First-principles data

Calculations on a surface Ti atom (bonded to 4 O, and to O of the adsorbate; 1.5 Å below the adsorbate-free surface's top heavy atom) beside the adsorbed product of the step OH* + AcOH → OAc* + H2O on hydroxylated anatase TiO₂(001) surface (4.7 terminal OH/nm²) (adsorbed at an areal density of 0.78/nm²) with r2SCAN ΔSCF on r2SCAN+rVV10 geometries (remark: the real surface's full reconstruction is left out; its calibration, in a metal, may not carry over; the product may have lower forms; less sure for a transition metal in a compound) yield a BE(Ti 2p3/2) relative to E_vac of the surface prior to adsorption (single-line experimental calibration) of 463.32 eV.